crystal & symmetry & system & method & remark & result \\
\hline
Ir & #225 & adsorbed N* on the (111) facet, unreconstructed vicinal (332), close-packed B-type steps (triangular microfacet), terrace width 12.5 Å, one N per 8.1 Å of step length, N in an fcc site at the step, bound to 2 terrace and 1 step-foot Ir & DFT-PBEsol & not checked against measurements; on a coarse k-mesh; may be a saddle & E − E(most stable step site) 1.04 eV \\
hexagonal GeO2 & - & pair made of a substitutional Si impurity at the Ge site and a substitutional Si impurity at the Ge site, charge 0, C1 symmetry, local vibrational mode: the highest of 16 & DFT-r2SCAN & - & fractional contribution to the kinetic energy of the mode from one oxygen atom located 1.62 Å from the defect silicon 0.74; proportion of the vibrational mode's kinetic energy carried by the other atom of the defect's Si pair 0.10; fractional contribution of one of the defect's two silicon atoms to the kinetic energy of the mode 0.07; fractional contribution to the kinetic energy of the mode from one oxygen atom located 1.63 Å from the defect silicon 0.03 \\
1T-HfS2 & P-3m1 & interstitial Mn & r²SCAN+rVV10 & a lower state may be missing & number of unpaired electrons in the +2 charge state 5; number of unpaired electrons in the +1 charge state 4; Mn local moment for q = +2 (PAW sphere) 4.33 μ_B; Mn local moment for q = +1 (PAW sphere) 4.17 μ_B \\
Br-modified Si(100) (1.7 Br atoms/nm² added to the clean p(2×2) buckled-dimer surface) & - & recoil ejection of SiBr from the surface, COM kick to SiBr along the outward normal, 3 Si-Si bonds to slab, group's Si at depth 2.08 Å from topmost atom, A_cell = 1.18 nm², T = 0 K & DFT-r2SCAN & Bader's method divides the host's own bonds unreliably & Bader charge on the kicked Si atom before the kick 0.66 e; mean Bader charge on the bonded Si neighbors before the kick 0.14 e \\